First-principles data

r²SCAN ΔSCF on r²SCAN+rVV10 geometries predicts that a surface O atom (bonded to Si, and to Al of the adsorbate; 0.4 Å below the adsorbate-free surface's top heavy atom) beside the adsorbed product of the step O-AlCl2* + NH3 → O-AlCl(NH2)* + HCl (earlier: AlCl3 monomer binds at O-H and loses Cl as HCl) on α-cristobalite SiO₂(101) with 4.9 Q³ silanols/nm² (coverage 0.61 per nm²) (remark: its lab check passed, but had no case like this; the product may have lower forms) has an O 1s binding energy (referenced to the vacuum level of the adsorbate-free surface, calibrated to one measured line) of 537.04 eV, an O 1s BE shift from the substrate signal of -0.93 eV, an O 1s initial-state shift vs. the substrate line of -0.87 eV and a final-state contribution to the O 1s core-level shift relative to the substrate peak of -0.06 eV.